First-principles data

When Y₂PdAg (space group Fm-3m, no. 225) (on the lattice of Sc2PdAg) is calculated with DFT-r2SCAN, the bulk modulus is 170 GPa.
We ran DFT-r2SCAN on LuHOSe (space group P2₁/m, no. 11) and found that its bulk modulus is 75 GPa.
When CdZr₃Se (space group Cmcm, no. 63) is calculated with DFT-r2SCAN, the bulk modulus is 103 GPa.
When NbCoSi (space group R-3m, no. 166) is calculated with DFT-PBEsol, the bulk modulus is 187 GPa.
We ran HISS on SrAg₂Te₂ (space group C2/c, no. 15) and found that its bulk modulus is 33 GPa.
When Pt₄Ag₃Sn (space group I4/mmm, no. 139) is calculated with MACE-MPA-0 (machine-learned potential), the bulk modulus is 140 GPa.
When SiN (space group Pnnm, no. 58) is calculated with DFT-HSE06, the bulk modulus is 175 GPa.
We ran PET-OMat-S (machine-learned potential) on Zr₂NiSi₂ (space group Immm, no. 71) and found that its bulk modulus is 139 GPa.
When CoCu₃ (space group Cmmm, no. 65) is calculated with PET-OMat-S (machine-learned potential), the bulk modulus is 154 GPa.
We ran SevenNet-l3i5 (machine-learned potential) on Na₃Mg₄Y (space group P4/mmm, no. 123) and found that its bulk modulus is 19 GPa.
We ran PET-OMat-S (machine-learned potential) on NdZnIn₃ (space group I4mm, no. 107) and found that its bulk modulus is 53 GPa.
We ran SevenNet-0 (machine-learned potential) on IrCu₁₅ (space group P-6m2, no. 187) and found that its bulk modulus is 148 GPa.
We ran DFT-r2SCAN on rock-salt USb (remark: doubtful) and found that its bulk modulus is 56 GPa. Measurements on it find a bulk modulus of 62 GPa (6-coordinated).
We ran MACE-MPA-0 (machine-learned potential) on CoNiPd₂ (space group P-6m2, no. 187) and found that its bulk modulus is 168 GPa.
We ran PET-OMAD-S (machine-learned potential) on Bi2AlS4Cl (space group C2/m) and found that its bulk modulus is 32 GPa.
We ran r2SCAN+D3(BJ) on HgB₂C₈N₈ (space group P-3m1, no. 164) (on the lattice of ZnB2C8N8) and found that its bulk modulus is 32 GPa.